Simulation summary

HfVP in Pnma (crystal structure from r2SCAN, cell edges b, a, c in order of increasing length) was studied in LAK + Boltzmann transport with a constant mean free path (remark: not checked against measurements), where its transverse Lorentz-force magnetoresistance Δρ/ρ (mean over three axes, B × MFP = 100 T nm) equals 3.6 %, its transverse Lorentz-force magnetoresistance Δρ/ρ (mean over three axes, B × MFP = 1000 T nm) equals 110 %, its longitudinal orbital magnetoresistance Δρ/ρ at Bℓ = 100 T nm, averaged over three axes equals 1.4 % and its longitudinal orbital magnetoresistance Δρ/ρ at Bℓ = 1000 T nm, averaged over three axes equals 28 %.

Interstitial Al in HfO2 in Pca21 (with the pure elements as reservoirs) was studied in rev-vdW-DF2 with HSE06 band edges (remark: a lower state may be missing; not checked against measurements), where its defect formation energy E^f for a mid-gap Fermi level equals 1.25 eV and its thermodynamically stable charge state at EF = E_VBM + Eg/2 equals 3 e.

gaseous Ga(MeCp)Me2 (name: dimethyl(methylcyclopentadienyl)gallium) was studied in ωB97M-V without VV10//ωB97X-D3(BJ) (remark: not checked against measurements), where its mean static electronic polarisability equals 18.4 Å^3.

the gas-phase dissociation SiCl3(NSi2H6)⁻ → SiCl2(NSi2H6)⁻ + Cl was studied in ωB97M-V//ωB97X-D3(BJ) (remark: not checked against measurements), where its dissociation energy (T = 0 K) equals 2.60 eV.

The reaction SiH2Cl2(g) → SiHCl2* + H* (dissociative adsorption) at the two atoms of one dimer (bare Ge and bare Ge) on clean (001) surface of silicon with 2×1 periodicity (2.36 nm² supercell) was studied in transition-state theory on rev-vdW-DF2//r²SCAN+rVV10 (remark: r2SCAN+rVV10 missed its lab check on barriers), where its log rate (base 10, s⁻¹ per free site) with the gas at 1 Torr as the initial state, at 400 °C equals -0.7, its log rate (base 10, s⁻¹ per free site) with the gas at 1 Torr as the initial state, at 600 °C equals -0.2, its log rate (base 10, s⁻¹ per free site) with the gas at 1 Torr as the initial state, at 800 °C equals 0.2, its log rate (base 10, s⁻¹ per free site) with the gas at 1 Torr as the initial state, at 1000 °C equals 0.4, its base-10 logarithm of the rate constant (s⁻¹) at 400 °C, with the adsorbed state as the initial state equals 7.5 and its base-10 logarithm of the rate constant (s⁻¹) at 600 °C, with the adsorbed state as the initial state equals 8.5.

The reaction N-H* + Si(nPr)Cl3 → N-Si(nPr)Cl2* + HCl (first ligand exchange) on β-Si3N4(0001) terminated with 6.0 NH2 and 6.0 NH groups per nm² (1.50 nm² supercell) was studied in RPBE//r²SCAN+rVV10 (remark: r2SCAN+rVV10 missed its lab check on barriers), where its ΔE‡ (from the adsorbed state) equals 0.72 eV and its TS energy vs. separated reactants equals 0.97 eV.

Within r²SCAN+rVV10, the reaction [C2H5O]* + Ru(EtCp)2 → EtCp* + [C2H5O]Ru(EtCp) (Ru(EtCp)2 = bis(ethylcyclopentadienyl)ruthenium) at a full inhibitor layer of ethanol (bound by EtOH + OH* → C2H5O* + H2O; 4.5 per nm²), less one molecule per cell, on hydroxylated monoclinic ZrO2(-111) with 4.5 bridging OH nm⁻² (surface cell area 1.33 nm²) (remark: not checked against measurements; the separated products may be too high) is found to have an overall energy change of reaction from isolated reactants to isolated products of 2.99 eV.

Within LDA on r²SCAN+rVV10 geometries, an oxygen vacancy point defect sitting on the 180° wall between ferroelectric domains, wall plane (100), in the tetragonal phase of BaTiO3 (SrTiO3-clamped a and b axes, net charge +2 on the defect, crystal coordinates (0.5, 0.5, 0) in the non-polar parent cell, defect density on the wall 1 per 65 Å²) (remark: not checked against measurements; the defect partly reverses its neighbours; uncorrected for its images' field, which can attract the wall) is found to have a defect–wall interaction energy, with attraction counted as positive of 0.038 eV and a magnitude of the energy change of the defect from one domain to the other of 0.001 eV.

gaseous ZrCl(OH) (name: chloro(hydroxo)zirconium) was studied in B2GP-PLYP-D3(BJ)//ωB97X-D3(BJ) (remark: not checked against measurements; a ground state's spin is unsure; not a one-electron transition, so may not be a spectrum's first strong band), where its ionization energy without geometry relaxation equals 6.96 eV.

Within r²SCAN+rVV10, a rearranged form of amorphous Al2O3 with OH, after replacing 0.9 OH per nm² by F (1.11 nm² cell) (remark: from a provisional projection; one patch of a glass that a learned potential made) is found to have an initial-state average ICOHP of the back bonds to O left unbroken, for surface Al that gains 1 added F neighbors of -5.72 eV and a back-bond strength as mean ICOHP after modification, intact Al–O bonds of surface Al bonded to 1 added F of -5.75 eV.

Within rev-vdW-DF2//r²SCAN+rVV10, the reaction OH* + aniline → NHPh* + H2O on model native oxide of Mo: a-MoO3, 4.1 OH nm⁻² (surface cell area 1.46 nm²) (remark: not checked against measurements; one patch of a glass that a learned potential made) is found to have an overall energy change of reaction from isolated reactants to isolated products of -0.11 eV.

An inhibitor layer of imidazole (bound by imidazole → C3H3N2* + ½ H2) on clean (100)-oriented TiN surface (surface cell area 1.78 nm²) was studied in r²SCAN+rVV10 (remark: this method missed its lab check on layers' densities and losses), where its mean reaction energy of the molecules added between 0 and 0.6 per nm² equals -1.32 eV, its mean reaction energy of the molecules added between 0.6 and 1.1 per nm² equals -1.33 eV, its mean reaction energy of the molecules added between 1.1 and 1.7 per nm² equals -1.35 eV, its mean reaction energy of the molecules added between 1.7 and 2.2 per nm² equals -1.14 eV, its mean reaction energy of the molecules added between 2.2 and 3.4 per nm² equals -0.95 eV and its mean reaction energy of the molecules added between 3.4 and 3.9 per nm² equals -0.93 eV.